DFT-LDA predicts that N-site O in ordered In0.5Ga1.5NAs in Cmm2, No. 35 (1 of 8 replaced) has a density of states within about 0.4 eV of the Fermi energy of 0.107 states/eV per atom.